Simulation summary

r²SCAN on HSE06 geometries gives Al on Ga's site next to Zn on Ga's site in InGaZnO4 (P2/m) (Ga and Zn ordered in rows, charge 0, spin 1/2, about Cs symmetry, nucleus: O with 1 Al at 1.84 Å and 2 Zn at 2.09 to 2.10 Å, with the most spin) (remark: in a test radical the isotropic part was over 25% off the all-electron value) an isotropic ¹⁷O hyperfine coupling a of -78.6 MHz and an axial ¹⁷O hyperfine coupling b (A∥ = a + 2b) of -92.2 MHz.

DD-PBE0 on HSE06 geometries predicts that Zr on Si's site next to interstitial H in alpha-quartz SiO2 (P3221) (charge 0, spin 1/2, about C1 symmetry, nucleus: O with 1 H at 0.98 Å, 1 Si at 1.67 Å and 1 Zr at 2.19 Å, 2.19 Å from the atom with the most spin) (remark: this charge is never the stable one) has an isotropic ¹⁷O hyperfine coupling a of -72.6 MHz, an axial ¹⁷O hyperfine coupling b (A∥ = a + 2b) of -2.01 MHz, a quadrupole coupling eQVzz/h of ¹⁷O of -7.04 MHz and a net spin on the atom (in its Voronoi cell) of 0.068 electrons.